DFT results

1. monoclinic HfO2, Ti-Y pair (Ti_Hf–Y_Hf), charge -1: r2SCAN Bader charge of one O atom 0.7 Å from the defect center -1.21 e, Bader charge of one O atom 2.3 Å from the defect center -1.26 e, Bader charge of one O atom 2.4 Å from the defect center -1.24 e, Bader charge of one O atom 2.5 Å from the defect center -1.37 e, avg. Bader charge (3 O sites, 3.0 Å from defect center) -1.33 e, Bader charge of one Hf atom 3.1 Å from the defect center 2.65 e